harmonic transition-state theory on RPBE//rev-vdW-DF2 gives the bond-breaking step MoO2Cl2* → MoOCl2* + O* on oxygen-precovered molybdenum (110), 6.2 O nm⁻² (1.12 nm² surface supercell) (remark: the layer rearranges into a higher form than its reference, and a lower one may exist) a log10 of the reactive sticking coefficient at 300 °C, neglecting site blocking by the layer of 0.0.
harmonic transition-state theory on RPBE//rev-vdW-DF2 predicts that the dissociation step *Rh(CH2CHCH2)3 → *Rh(CH2CHCH2)2 + *CH2CHCH2 on O/Rh(111) with 5.1 O atoms per nm² already on the surface (1.57 nm² surface supercell) (remark: any barrier to entering the layer is left out; only an estimate, as no saddle converged; may be too fast, as any rise to the separated fragments isn't counted) has a log10 of the reactive sticking coefficient at 300 °C, neglecting site blocking by the layer of -13.0.
harmonic transition-state theory on r2SCAN+rVV10//rev-vdW-DF2 gives the reaction Ru(dmpd)2* → Ru(CH3C(CH)CHC(CH2)CH3)(dmpd)* + H* on Ru(0001) precovered with 10.1 H per nm² (1.59 nm² cell, dmpd: 2,4-dimethylpentadienyl) (remark: the same calculation in rev-vdW-DF2 missed its lab check on clean surfaces' barriers; the barrier may be too high, as the path starts above the reactants' lowest state; the search may have missed a lower arrangement of the layer; any barrier to entering the layer is left out; only an estimate, as no saddle converged; may be too fast, as any rise to the separated fragments isn't counted) a log10 of the reactive sticking coefficient at 300 °C, neglecting site blocking by the layer of 0.0.
harmonic transition-state theory on r2SCAN+rVV10//rev-vdW-DF2 predicts that the reaction Ir(MeCp)(chd)* → Ir(cyclo[C(CH2)CHCHCHCH])(chd)* + H* on Ir(111) precovered with 1.2 (MeCp) per nm² (1.61 nm² cell, chd: 1,3-cyclohexadiene) (remark: the same calculation in rev-vdW-DF2 missed its lab check on clean surfaces' barriers; any barrier to entering the layer is left out; may be too fast, as any rise to the separated fragments isn't counted) has a log10 of the reactive sticking coefficient at 300 °C, neglecting site blocking by the layer of -0.3.